With ωB97M-V//ωB97X-D3(BJ), we obtain for the unimolecular decomposition of the free WO2H cation to H + WO2⁺ (remark: not checked against measurements) a ΔE_diss(0 K) of 3.06 eV.
With r²SCAN+rVV10, we obtain for a free-standing (100)-cut membrane of rutile-structured SnO2 (P42/mnm) comprising 6 cationic layers (2×1 in-plane cell, uptake of 2 NH3 per face per 30 Å²) (remark: not checked against measurements) a tensile (+) or compressive (−) surface stress along the cell's 6.40 Å axis of 1.48 N/m, a surface stress component perpendicular to the 6.40 Å axis (positive in tension) of -0.31 N/m and an absolute value of the shear surface stress τ_xy with x parallel to the 6.40 Å lattice vector of 0.00 N/m.
Calculations on one CH4 molecule in densified vitreous SiO2 (transition state at a single cell's bottleneck: centre to nearest atom of the empty glass 2.17 Å, ring composition 9 Si and 9 O, shortest guest–glass separation H···O 2.05 Å) with r²SCAN+rVV10 (remark: the glass is a bond-switching model) yield a rigid-host harmonic ω_max of the guest of 3400 cm⁻¹, a guest harm. vib. freq. (2nd highest, glass fixed) of 3300 cm⁻¹, a 3rd highest harmonic frequency from the guest-only partial Hessian of 3260 cm⁻¹, a 4th highest harmonic frequency of the guest (host atoms fixed) of 3110 cm⁻¹, a 5th highest harmonic frequency of the guest (host atoms fixed) of 1620 cm⁻¹ and a 6th highest harmonic frequency of the guest (host atoms fixed) of 1530 cm⁻¹.
Calculations on the reaction RhO(hfac)* → RhO* + hfac* on Rh(211) (hfac: hexafluoroacetylacetonate) with harmonic transition-state theory on optB88-vdW//rev-vdW-DF2 (remark: the same calculation in rev-vdW-DF2 missed its lab check on barriers; the barrier may be too low, as DFT didn't follow the whole path; the saddle is mainly another motion than the bond's breaking) yield a log10 of the forward rate coefficient in s⁻¹ at 200 °C of 6.9, a log10 of the forward rate coefficient in s⁻¹ at 300 °C of 8.1, a log10 of the forward rate coefficient in s⁻¹ at 400 °C of 8.9 and a log10 of the backward rate constant in site⁻¹ s⁻¹ at 300 °C and unit coverages of 7.4.
Calculations on the gas-phase reaction La(dmap)3 → La(dmap)2 + dmap (dmap: 1-dimethylamino-2-propoxo) with a collision-limit estimate on ωB97M-V//PBE0-D3(BJ) (remark: not checked against measurements; the functionals disagree widely) yield a log10 of the upper limit to the high-pressure-limit rate constant (s⁻¹) at 200 °C of -37.7, a log10 of the upper limit to the high-pressure-limit rate constant (s⁻¹) at 300 °C of -27.5 and a log10 of the upper limit to the high-pressure-limit rate constant (s⁻¹) at 400 °C of -20.2.
Calculations on the aqueous cleavage of the Si-Ge bond of Si(OSiH3)2(GeH3)-GeH3 (a cluster model of SiGe under its native oxide) by F⁻ (3 further explicit waters, etchant at 1 mol/L, associative path) with ωB97M-V/C-PCM//B3LYP-D4 (remark: this method missed its lab check; in ωB97M-V/SMD it lies below a neighboring minimum, so is no barrier from that side) yield a free energy of the Si–F bond-forming transition state TS1 relative to the isolated reactants at 25 °C of 28.2 kJ mol⁻¹, a Gibbs free energy of TS3 (Si-O bond formation) relative to the separated reactants at 25 °C of 24.1 kJ mol⁻¹ and a ΔG(isolated reactants → H-transfer TS4) at 25 °C of 23.5 kJ mol⁻¹.
Calculations on the gas-phase reaction YCp2Br → YCp2 + Br with PBE0-D3(BJ) yield a d(Y-Br) to the leaving ligand in the reactant of 2.660 Å, a total Mayer-Wiberg bond order to the leaving ligand of 0.85, a relaxed force constant of the cleaved bond, before cleavage of 129 N/m, a net Bader charge on the leaving group in the reactant of -0.75 e and an electronic dissociation energy to frozen fragments of 488 kJ mol⁻¹.
With CCSD(T)//ωB97X-D3(BJ), we obtain for the gas-phase dissociative electron attachment e⁻ + Hdmae → NMe2 + CH2CH2OH⁻ (parent molecule: 2-dimethylaminoethanol) (remark: not checked against measurements) an E_th (thermochemical, 0 K) of 2.80 eV.
With r²SCAN+rVV10, we obtain for an unsupported 4-cation-layer ZrO2 (010) slab cleaved from the antipolar Pbca phase (indexing cell: 10.1 × 5.3 × 5.1 Å, adsorbates: none) (remark: not checked against measurements) an absolute in-plane polar displacement of the cations with respect to the anions at mid-film of 0.153 Å and an unsigned cation–anion polar displacement along the film normal at mid-thickness of 0.000 Å.
Calculations on Ge+Ti co-substituted Hf0.5Zr0.5O2 with the tetragonal P42/nmc structure (cation-site fractions: 3.12% Ge, 3.12% Ti) (fully relaxed, single Hf15Zr15GeTiO64 SQS) with r²SCAN+rVV10 (remark: this method missed its lab check; the cell is held, and may deform if free) yield a direction-averaged clamped-strain static permittivity of 61.8, a smallest principal component of the clamped static dielectric tensor of 18.7, an intermediate principal component of the static permittivity tensor (clamped) of 69.3 and a highest principal static relative permittivity at constant strain of 97.3.
Calculations on the vapor-phase conversion of TaCl5 and Al(CH3)3 into Ta(CH3)Cl4 and Al(CH3)2Cl by exchange of ligands with ωB97M-V//ωB97X-D3(BJ) (remark: not checked against measurements) yield a Δ_rH(298 K) of -47.1 kJ mol⁻¹, a Δ_rG(100 °C, 1 bar) of -53.6 kJ mol⁻¹, a Δ_rG(200 °C, 1 bar) of -55.5 kJ mol⁻¹, a Δ_rG(300 °C, 1 bar) of -57.5 kJ mol⁻¹ and a Δ_rG(400 °C, 1 bar) of -59.4 kJ mol⁻¹.
With PW6B95-D3(BJ)//ωB97X-D3(BJ), we obtain for gaseous Ir(NH2NH)F5 (remark: spin-contaminated; strong spin-orbit coupling is left out) an energy of the quartet relative to the doublet of 48.8 kJ/mol.
With ωB97M-V//ωB97X-D3(BJ), we obtain for the gas-phase electron-impact dissociative ionization ZrCl2 + e⁻ → Cl⁺ + ZrCl + 2e⁻ (remark: not checked against measurements; a ground state's spin is unsure) an E_th (thermochemical, 0 K) of 18.34 eV.
Calculations on an Cu atom dissolved interstitially in amorphous SnO2 (charge: +1, configurational average over supercells) with HSE06 on r²SCAN geometries (remark: not checked against measurements; a learned potential made the glass; charge or spin leaves the guest in some cells; an electronic state is unsure; may be too low, as a lower state was found) yield a barrier to diffuse 10 Å from its lowest-energy site of 1.96 eV.
With HSE, we obtain for a H_i center in rhombohedral yttrium oxide fluoride (R-3m, rhombohedral) a r_min(H–O), charge state q = +1 of 0.96 Å.
With dielectric-dependent range-separated hybrid r²SCAN, we obtain for Se on N's site in free-standing monolayer h-BN (remark: such values missed their lab check) a (1+/0) level relative to the valence band maximum of 4.32 eV, an ε(+1/0) − E_vac of -3.52 eV, a (0/1−) level relative to the valence band maximum of 5.79 eV and an ε(0/-1) − E_vac of -2.05 eV.
Calculations on a 180° ferroelectric domain wall lying in the (10-10) plane of wurtzite Al0.500Ga0.500N (zigzag IDB*, single disorder realization, 216 sites) with HSE06 on r²SCAN+rVV10 geometries (remark: not checked against measurements) yield a domain wall formation energy (DWE) of 291 mJ/m² and an average domain wall migration barrier per unit area for a one-step advance of a flat wall of 553 mJ/m².
Calculations on N_O in amorphous In-Ga-Zn-O (In:Ga:Zn = 2:1:2) (site: O, original coordination: 2 Zn (1.93, 1.93 Å) + 2 In (2.16, 2.22 Å), Fermi level: CBM, reference states: ½N2 and ½O2) with HSE (remark: a learned potential made the glass; not checked against measurements, and a related check on crystals missed; one site in one model) yield a formation energy of the defect in the +1 charge state of 5.86 eV and a formation energy of the defect in the -1 charge state of 3.96 eV.
With r²SCAN+rVV10, we obtain for a free-standing (010) film of 2 cation layers cut from polar orthorhombic (Pmn21) HfO2 (indexed on a 3.4 × 5.1 × 3.8 Å cell, bare) (remark: not checked against measurements) a tensile (+) or compressive (−) surface stress along the cell's 5.09 Å axis of 1.37 N/m, a surface stress component perpendicular to the 5.09 Å axis (positive in tension) of 2.01 N/m and an absolute value of the shear surface stress τ_xy with x parallel to the 5.09 Å lattice vector of 3.04 N/m.
Calculations on the reaction Ti(N(CH3)2)N* → TiN* + N(CH3)2* on N/Ti-terminated TiN(100) with rev-vdW-DF2 (remark: this method missed its lab check) yield an E_a from the adsorbed reactant of 1.86 eV.
Calculations on the aqueous cleavage of the Sn-O bond of Sn(OH)3-OIn(OH)2(H2O) (a cluster model of an oxide of In, Ga, Zn or Sn, such as IGZO or ITO) by H2O2 (keeping its O-O bond) (1 M etchant, 3 more waters treated explicitly, bond from the metal to the incoming group forms first) with ωB97M-V/SMD//B3LYP-D4 (remark: this method missed its lab check; the metal has fewer neighbors than in many solids, so may react far more easily than its film; the metal may hold too few waters; ωB97M-V's barriers on metals are below measured ones; forms with a further bridge, which can be much lower, were left out) yield a ΔG‡ at 25 °C (maximum rise in G from the reactants or any prior minimum) of 42.7 kJ mol⁻¹ and a lg(k/s⁻¹) per bond from Eyring theory at 25 °C and c(etchant) = 1 mol/L of 5.3.
Calculations on molecular N2 trapped interstitially in an amorphous In/Ga/Zn oxide, In:Ga:Zn = 1:4:1 (void-adjacent site where it sits as molecular N2 in charge state 0, neither N bonded to a metal, E_F at the CBM, relative to N2 gas) with HSE06 (relaxed in HSE06) (remark: a learned potential made the glass; not checked against measurements; without dispersion; one site in one model) yield a formation energy of the defect in the 0 charge state of 0.72 eV.
Calculations on the band of the rock of CH3 bonded to Si (mixed with the antisymmetric Si-C stretch of CH3 bonded to Si; the 3rd highest in wavenumber of 3 such; 3 modes per cell) at the reacting site after the step Si-H* + SiMe3Cl → Si-SiMe3* + HCl on Si(100)-(2×1), with one H on each dimer atom (1.2 nm² cell) with GGA-PBEsol (remark: not checked against measurements; the product may have lower forms; rough, from few k-points) yield an infrared intensity per cell, sum of the two in-plane polarizations of 23 km/mol.
With transition-state theory on r²SCAN+rVV10, we obtain for H2 adsorbed on a full inhibitor layer of butylphosphonic acid (bound by BuPO3H2 + OH* → PC4H10O3* + H2O; 5.4 per nm²) on amorphous Al2O3 with 7.2 OH per nm² (1.11 nm² cell) (remark: this method missed its lab check on layers' densities and losses; one patch of a glass that a learned potential made; the reference surface relaxed to a lower form; the slab has a lower form) a log10 of the rate constant for non-dissociative desorption in s⁻¹ at 350 °C of 13.0 and a log10 of the rate constant for non-dissociative desorption in s⁻¹ at 450 °C of 12.9.